trigonal Hf2SnS4Se2 (P3m1, no. 156) by SevenNet-l3i5+D3(BJ) (machine-learned potential) => mean atomic volume 22.9 Å^3/atom
trigonal BaCaZn2Si2 (P-3m1, no. 164) by GGA-PBEsol => mean atomic volume 22.9 Å^3/atom
tetragonal Ca2Sc2O5 (P4/mmm, no. 123) by HSE => mean atomic volume 13.6 Å^3/atom
hexagonal TaWInC (P-6m2, no. 187) by GGA-PBEsol => mean atomic volume 14.9 Å^3/atom
LiZn2AlO4 (I-42m) by rigid-ion Morse (force field) => mean atomic volume 10.8 Å^3/atom
monoclinic InAlS3 (C2/m, no. 12) by HSE06+D3(BJ) => mean atomic volume 22.2 Å^3/atom
tetragonal Y3Au2In (P4/mmm, no. 123), (100) plane strained biaxially by +1% by PET-OMat-S (machine-learned potential) => mean atomic volume 24.8 Å^3/atom
trigonal Pb2CdI6 (P-31m, no. 162), at a pressure of 3 GPa by HSE06+D3 => mean atomic volume 36.0 Å^3/atom
rhombohedral TaAs (R3m, no. 160) by HSE => mean atomic volume 17.4 Å^3/atom
tetragonal Pb5C4Ge (I-4m2, no. 119), (001) plane strained biaxially by +1% by GGA-PBEsol => mean atomic volume 21.0 Å^3/atom
CaMgTl2Br5Cl (P1) by r²SCAN => mean atomic volume 30.9 Å^3/atom
MoSi2-type Cr2Al, (110) plane strained biaxially by +1.6% by GGA-PBEsol => mean atomic volume 12.5 Å^3/atom
orthorhombic In3GaP4 (Pmm2, no. 25) by SOGGA => mean atomic volume 23.7 Å^3/atom
Heusler ZrPd2Al by GGA-PBEsol => mean atomic volume 16.3 Å^3/atom
Sc2In2YN5 (R3m) by vdW-DF-cx => mean atomic volume 12.5 Å^3/atom
tetragonal LaTiCu2Ga (I-4m2, no. 119) by HSE => mean atomic volume 19.0 Å^3/atom